Simulation summary

Q: What does r2SCAN, for the best-conducting or the mean polarisation give for SrBi5 intermetallic [P4/mmm]?
A: The lowest plasmon resonance energy (max-conductivity or avg. polarization) is 5.82 eV.

Q: What does DFT (PBE) give for the lanthanum cerium silicide LaCeSi4 [P6/mmm]?
A: The atomic volume is 21 Å³ per atom.

Task: estimate the DFT (r2SCAN) result for BeO6Pb2Te [Fm-3m].
Answer: crystal density 9.21 g/cc, energy relative to the most stable decomposition products 249 meV per atom and cohesive energy of the solid 4.23 eV per atom

Q: What does r2SCAN+rVV10 give for selenious anhydride [P212121]?
A: The crystal density is 4.29 g/cc and the cohesive energy of the solid is 3.53 eV per atom.
Measurements on SeO2 (selenolite, tetragonal, P42/mbc) find a density of 4.161 g/cm³ (299 K, X-ray diffraction).

Q: What does DFT (r2SCAN) give for Zr2HI3Br3 [Amm2]?
A: The r2SCAN plasma frequency anisotropy ω_p,max/ω_p,mid is 9.8.

Q: What does DFT (r2SCAN) give for BaPdSn3 intermetallic [I4mm]?
A: The net magnetic moment μ is 0.0 μB per atom.

Q: What does linear response in PBEsol give for CsCl-type AlPd?
A: The electron-phonon coupling constant λ is 0.44.

Task: estimate the an optimally tuned hybrid (PBE-based, with a spin-orbit correction) result for Bi2Cl3NaO2 [I4/mmm].
Answer: calculated difference between the minimum direct gap and the fundamental gap with the optimally tuned hybrid functional 0.00 eV

Q: What does DFT (r2SCAN) give for O6PaPoY [Cmcm] (remark: without LO-TO splitting)?
A: The highest-frequency Γ mode without LO–TO splitting is 648 cm^-1.

Q: What does HSE06+D3 give for indium selenide iodide [Pnnm]?
A: The calculated minimum direct band gap is 1.63 eV, the crystal density is 5.39 g/cc and the energy relative to the most stable decomposition products is 24 meV per atom.
When InSeI (tetragonal, I41/a) is measured, the density is 4.69 g/cm³ (experimental density, not X-ray).

Q: What does DFT (r2SCAN) give for barium metatitanate [C2221]?
A: The crystal density is 5.66 g/cc and the cohesive energy of the solid is 6.43 eV per atom.
Measurements on BaTiO3 (P4mm) find a density of 5.9 g/cm³.

Q: What does r2SCAN, from the Fermi surface give for Sr5Sn3 [I4/mcm]?
A: The ⟨ħω_p⟩ is 0.56 eV.